Calculated properties

DFT-r2SCAN predicts that an excess hydrogen atom in a-Ta2N (in one cell, at the most stable site, with nearby atoms Ta 1.96, Ta 1.97, Ta 2.02 Å away) (remark: a learned potential made the glass) has a QTAIM charge on H of -0.56 e, an approximate partial volume of H of 1.6 Å^3 and a maximum host-atom displacement d_max (found for tantalum) of 0.07 Å. r²SCAN-D4/SMD//B3LYP-D4 predicts that acid hydrolysis of the Si–N bond in the silicon nitride cluster model Si(NH2)2(OH)-N(SiH3)2 by H3O⁺ in aqueous solution (3 further explicit waters, etchant at 1 mol/L, associative path) (remark: this method missed its lab check) has a Gibbs free energy of the reactant complex relative to the separated reactants at 25 °C of -12.3 kJ/mol, a Gibbs free energy of the first transition state (Si-O bond formation) relative to the separated reactants at 25 °C of 4.9 kJ/mol, a Gibbs energy change from the separated reactants to the first intermediate (adduct) at 25 °C of -13.8 kJ/mol, a free energy of the second transition state (3 hydrogen transfers) with respect to the isolated reactants at 25 °C of 0.2 kJ/mol, a Gibbs free energy of the second intermediate (adduct) relative to the separated reactants at 25 °C of -66.4 kJ/mol and a Gibbs free energy of TS3 (Si-O bond formation) relative to the separated reactants at 25 °C of -30.6 kJ/mol. DFT-HSE06 gives a Li interstitial paired with the Si vacancy in α-quartz SiO2 (charge -2, spin 1/2, about C1 symmetry, nucleus: O with 1 Si at 1.59 Å and 1 Li at 1.86 Å, 2.32 Å from the atom with the most spin) (remark: HSE06, which gave the structure, may spread the hole too far) a ¹⁷O HFC principal value Aii (lowest in magnitude) of -37.9 MHz, a principal component of A(¹⁷O) with the second-largest magnitude of -38.6 MHz, a ¹⁷O HFC principal value Aii (greatest in magnitude) of -198 MHz and a core-polarization contribution to the ¹⁷O isotropic hyperfine coupling constant of 44.2 MHz. DFT-r2SCAN gives an O atom (bonded to 1 In, 1 Ga and 2 Zn; 3.08 Å from the defect) at interstitial H (charge -1; as H on metal; nearest metals Zn at 1.7 Å, Zn at 1.8 Å, Ga at 3.0 Å, Ga at 3.0 Å and Zn at 3.2 Å) in amorphous InGaZnO4 (a-InGaZnO4) (remark: such values missed their lab check; a learned potential made the glass; usually not the lowest form at this charge; the sign means little, as η is near 1) a ¹⁷O quadrupolar coupling constant C_Q of -2.80 MHz and an EFG asymmetry parameter η of 0.95.